Calculations on In-site Zn in AgHfInPd (F-43m) (sublattice concentration 1/8) with DFT-PBEsol yield a D(E) averaged from about 0.4 eV below to about 0.4 eV above EF of 0.422 states/eV per atom.
With optPBE-vdW, we obtain for Ni3Ta (Fmmm) a D(E) averaged from about 0.4 eV below to about 0.4 eV above EF of 0.439 states/eV per atom.